Bi4As3S (space group Pm) / r2SCAN+rVV10 / E_f -0.06 eV per atom